Simulation summary

Crystal & Space group & Method & Remark & Energy of mixing from V2CrCo and Nb2CrCo in the P4/mmm structure [meV/atom] \\
\hline
NbVCrCo & I4/mmm, no. 139 & LDA & doubtful: it includes the strain energy of another functional's geometry & 73.82 \\